DFT results

## the reactant complex of the gas-phase protolysis ScCp2Cl + CH3CH2OH → Sc(CH3CH2O)Cp2 + HCl, singlet
ωB97X-D3(BJ) results
Sc-Cl internuclear distance for the bond broken in going from reactants to products: 2.44 Å
Mayer bond order for the scandium–chlorine bond that undergoes cleavage in the reaction: 0.89
H-O internuclear distance for the bond broken in going from reactants to products: 0.97 Å
Mayer bond order for the hydrogen–oxygen bond that undergoes cleavage in the reaction: 0.89
separation of the scandium and oxygen atoms between which the reaction forms a bond: 2.28 Å
Sc-O Mayer bond order (bond formed by the reaction): 0.34